FeSi₂ (space group Fm3̄m), (001) plane strained biaxially by +2.4% | r2SCAN (remark: without LO-TO splitting) | top optical phonon 336 cm⁻¹
Ba₂SrSc (space group P4mm) | PBEsol (remark: without LO-TO splitting) | top optical phonon 149 cm⁻¹
CrIr₃ (space group Pm3̄m) | optB88-vdW (remark: without LO-TO splitting) | top optical phonon 175 cm⁻¹
SrHgSn (space group P6₃mc), [0001] axis strained uniaxially by -2% | PBEsol (remark: without LO-TO splitting) | top optical phonon 143 cm⁻¹